Formula; Symmetry; Method; Energy of formation [eV per atom]
Co8P8Te5Se3; P1; SOGGA; -0.48
Hf4Pt4ZnCd3; P-1; r2SCAN meta-GGA; -0.80